First-principles data

Ga₂InAsSb₂ in P3m1 by HISS → density of states within about 0.2 eV of the Fermi level 0.026 states/eV per atom